Calculated properties

rutile GeO2 in P42/mnm, Ca migration by the interstitial mechanism, path: the lowest for long-range travel along one line, charge +2 by r²SCAN (remark: a rival form or path lies close; not checked against measurements) → Em(ΔV/V0 = -1.5%, hydrostatic strain) 0.429 eV, Em(ΔV/V0 = +1.5%, hydrostatic strain) 0.332 eV, activation energy for migration under -2% biaxial strain in the (001) plane 0.778 eV, lowest migration barrier over all orientations with uniaxial stress along [100] giving -1% strain 0.574 eV, lowest migration barrier over all orientations with uniaxial stress along [100] giving +1% strain 0.424 eV
cubic BAs in F4̄3m, Tiᵢ migration, path: the lowest for long-range travel, charge +1 by r²SCAN (remark: a change of spin could lower the barrier; not checked against measurements) → Em(ΔV/V0 = -1.5%, hydrostatic strain) 3.414 eV, Em(ΔV/V0 = +1.5%, hydrostatic strain) 3.238 eV, diffusion barrier with -2% equibiaxial strain applied in the (001) plane (most favourable orientation) 3.431 eV, diffusion barrier with +2% equibiaxial strain applied in the (001) plane (most favourable orientation) 3.077 eV, lowest migration barrier over all orientations with uniaxial stress along [110] giving -1% strain 3.270 eV, lowest migration barrier over all orientations with uniaxial stress along [110] giving +1% strain 3.203 eV